Computed values

compound & space group & case & theory & remark & result & lab value \\
\hline
WTi3Si2Ge2 & Pm & - & r²SCAN+SOC & - & density of states within about 0.4 eV of the Fermi energy 0.541 states/eV per atom & - \\
ZrHfAl4C5 & R3m, No. 160 & neutral carbon vacancy defect (site 1 of 5), 33-atom supercell, elemental reference states & TPSS & doubtful: it includes the strain energy of another functional's geometry & formation energy 1.30 eV & - \\
AlAgTe2(11-20) surface & R-3m, No. 166 & t_film = 8.2 Å & GGA-PBE & - & ionisation energy 5.54 eV & - \\
HfNbCN & P-6m2 & - & r²SCAN & - & density of states within about 0.4 eV of the Fermi energy 0.156 states/eV per atom & - \\
WMoO6 & Pmn21 & sheet, 2 layers & rev-vdW-DF2 & - & ionisation energy 9.02 eV & - \\
trigonal Te & P3121 & Sb substituting for Te, 5.56% Sb & GGA-PBE & - & calculated gap between the highest occupied and lowest unoccupied levels 0.000 eV & - \\
NiPd2Co(110) surface & Pmm2, No. 25 & t_film = 6.4 Å & EAM (force field) & - & surface energy σ 1.59 J m-2 & - \\
Sn2SSe3 & P3m1 & neutral S-on-Sn antisite (next to 6 Se), 24-atom cell, from the pure elements & r²SCAN+D3(BJ) & doubtful: it includes the strain energy of another functional's geometry & formation energy 2.61 eV & - \\
CdI2-type HfS2 & - & two-dimensional crystal, 2 layers thick & HSE06@PBE & - & calculated lowest direct band-gap energy E_dir 3.060 eV & - \\
SnCa2O4 & Pbam, No. 55 & antimony on the tin site, on 1 of 4 sublattice sites & r²SCAN & - & calculated largest energy gap near the Fermi level 2.854 eV; calculated gap between the highest occupied and lowest unoccupied levels 0.000 eV & undoped SnCa2O4 (Pbam): band gap = 5.05 eV \\
MnFePdNiPt4 & Amm2 & - & MACE-MPA-0 (machine-learned potential) & - & bulk elastic modulus 214 GPa & - \\
Fe3Ni2 & I4/mmm & (110) surface, 7.1 Å film & r²SCAN & - & net magnetic moment μ 2.04 μ_B/atom & - \\